crystal & symmetry & system & method & remark & result \\
\hline
Mo2AuSe4 & Fd-3m & - & HSE03 & not the ground state & calculated band gap 0.00 eV \\
GaScCl$_6$ & C2 & - & r²SCAN+D3(BJ) & doubtful & electron effective mass 1.60 electron masses \\
Ga$_2$AlNi$_3$Gd$_3$ & Amm2 & - & PET-OMat-S (machine-learned potential) & - & volume 18.4 Å³ per atom \\
TaMoC2 & P-6m2 & - & AM05 & - & density of states within about 0.2 eV of the Fermi level 0.513 states/eV per atom; mean Fermi velocity 3.729 10⁵ m/s \\
InNi$_2$La$_2$ & P4/mbm & - & MACE-MPA-0 (machine-learned potential) & - & volume 22.8 Å³ per atom \\
GaAl2N2As & P3m1 & +1.5% biaxial strain in the (10-10) plane & DFT-HSE06 & - & calculated band gap 0.00 eV \\
AgAu3Ga4O8 & R-3m & on the lattice of AgAu3In4O8 & evGW@r²SCAN & - & calculated smallest direct gap 1.250 eV \\
TaCo2 & Fd-3m & -1.5% biaxial strain in the (001) plane & PET-OMat-S (machine-learned potential) & - & energy relative to the unstrained cell 6.669 meV/atom; mean in-plane stress, positive in tension -5.760 GPa \\
SnS & P2$_1$/m & ε$_{biax}$ = +1.5% in the (010) plane & DFT-PBEsol & - & energy relative to the unstrained cell 1.708 meV/atom; mean in-plane stress, positive in tension 0.941 GPa \\
RuAlO3 & R-3 & - & r²SCAN-L & - & magnetic moment 0.20 μB per atom \\
YFeZn5 & P4/mmm & - & DFT-HSE06 & not the ground state & calculated band gap 0.00 eV \\
Hf3Mn2Co2 & C2/m & - & DFT-r2SCAN & - & density of states within about 0.2 eV of the Fermi level 0.689 states/eV per atom; spin polarisation near the Fermi level -5.17 %; largest spin moment on one atom 3.682 μB \\
rutile MoO$_2$ & P4$_2$/mnm & ε$_{biax}$ = -1.5% in the (110) plane & PET-OMat-S (machine-learned potential) & - & energy relative to the unstrained cell 8.971 meV/atom; mean in-plane stress, positive in tension -8.170 GPa \\
Ni$_4$Ir$_3$ & Imm2 & - & DFT-HSE06 & - & density of states within about 0.2 eV of the Fermi level 0.464 states/eV per atom; spin polarisation near the Fermi level -8.50 %; largest spin moment on one atom 1.135 μB \\
Bi$_3$Cd$_4$K & P4/mmm & - & DFT-HSE06 & doubtful: it includes the strain energy of another functional's geometry & formation energy -0.15 eV per atom \\
HgCaGe & P6$_3$mc & - & DFT-r2SCAN & - & density of states within about 0.2 eV of the Fermi level 0.064 states/eV per atom; energy relative to the P63/mmc structure -32.13 meV/atom \\
ordered AuInS$_{1.5}$Te$_{0.5}$ & C2 & - & DFT (LDA) & doubtful & hole mass (harmonic mean over directions) 0.886 m_e \\
NbPt2SSe5 & P3m1 & at 3 GPa & MS1 & - & density of states within about 0.2 eV of the Fermi level 0.298 states/eV per atom \\
Cr8Os & I4/mmm & - & DFT-PBEsol & - & density of states within about 0.2 eV of the Fermi level 0.967 states/eV per atom \\
NiSrBaSbO$_6$ & F$\bar{4}$3m & ε$_{biax}$ = -1% in the (001) plane & SCAN+rVV10 & - & density of states within about 0.2 eV of the Fermi level 0.163 states/eV per atom \\
SnHf$_5$N$_8$ & F$\bar{4}$3m & - & MVS & - & calculated smallest direct gap 1.798 eV \\
KNCO & R3m & - & evGW@r²SCAN & - & calculated smallest direct gap 8.931 eV \\
SnInCu$_6$ & P$\bar{6}$m2 & - & DFT (LDA) & - & calculated band gap 0.00 eV \\
NaSrSbCl6 & P312 & - & DFT-HSE06 & - & electron effective mass 1.13 electron masses \\